Calculated properties

| Crystal | Symmetry | Functional | First-neighbor distance r(Pt–Al) [Å] | First-neighbor distance r(Pt–In) [Å] |
|---|---|---|---|---|
| ordered PtIn$_{0.5}$Al$_{0.5}$ | P6$_{3}$/mmc, #194 | DFT (r2SCAN) | 2.54 | 2.80 |